DFT results

Gd<sub>2</sub>Ni<sub>2</sub>Cd (P4/mbm) was studied in PBE+U, where its largest local magnetic moment (spin contribution) equals 6.960 μ_B.

Mn<sub>2</sub>CoFe (P4/mmm) was studied in GGA-PBEsol, where its E<sub>form</sub> equals 0.05 eV per atom.

Within PBE+D3, InAlSb<sub>2</sub> (P3m1) ([11-20]–[0001] shear strain: +1.8%) is found to have a theoretical band gap of 0.42 eV.

Within LDA, RuCoNiSi<sub>6</sub> (P3m1) is found to have a lattice constant a of 3.795 Å, a cell length c of 9.458 Å, a density of 5.450 g/cm³, a mean distance to the closest neighbouring atom of 2.298 Å, a minimum distance from Ru to its nearest neighbors of 2.361 Å and a maximum first-shell Ru–neighbour separation r<sub>max</sub> of 2.481 Å.

TaNb<sub>2</sub>PO<sub>10</sub> (P4mm) was studied in GGA-PBEsol, where its mean atomic volume equals 16.6 Å³/atom.

Within rSCAN, rutile-type zirconia is found to have a theoretical band gap of 4.15 eV. Measurements on ZrO2 (phase not stated) find a band gap of 5.8 eV (indirect).

Within GGA-PBEsol, HgMg3S3Te (Cm) is found to have a theoretical minimum direct band gap of 1.008 eV.

Within GGA-PBE, Ta<sub>3</sub>SnS<sub>6</sub> (P6<sub>3</sub>/mcm) ((11-20) in-plane biaxial strain of +1%) is found to have a DOS near E<sub>F</sub> (about ±0.4 eV) of 0.256 states/eV per atom.